r²SCAN gives the Σ3 (111)[1-10] symmetric tilt grain boundary in CsCl-type NiAl (pulled along its normal at 0 K with the lateral lattice held, 32-site bicrystal 4.0 Å across at its narrowest with boundaries 14 Å apart, 450 eV cutoff, strain counted from the clean bicrystal's length) (remark: not fully relaxed) a centre-to-nearest-nucleus radius of the biggest void at 18% elongation of 2.9 Å and a largest lateral slip between neighbouring atoms (at 18% strain) of 0.1 Å.